formula & space group & theory & bulk modulus B$_{0}$ [GPa] \\
\hline
hexagonal CaLaCu$_{4}$Si$_{2}$ & P-6m2 & r²SCAN & 79 \\